DFT results

| Crystal | Symmetry | Case | Theory | Ba–O nearest-neighbour bond length for charge +1 [Å] | off-center displacement of Ba (charge state +1) [Å] | Ba–F nearest-neighbour bond length for charge 0 [Å] | off-center displacement of Ba (charge state 0) [Å] |
|---|---|---|---|---|---|---|---|
| rhombohedral YOF | R-3m | Ba on Y's site | r2SCAN meta-GGA | 2.50 | 0.14 | 2.49 | 0.14 |